| compound | symmetry | method | orientationally averaged effective hole mass (harmonic average) [mₑ] |
|---|---|---|---|
| RbNaCdO2 | C2/c | BEEF-vdW | 1.318 |